Q: What does LDA (VWN) give for ordered Cs0.5K0.5AgF3 (I422) (remark: doubtful: it includes the strain energy of another functional's geometry)?
A: The excess enthalpy over a mechanical mixture of I4/mcm CsAgF3 and I4/mcm KAgF3 is 3.278 meV per atom.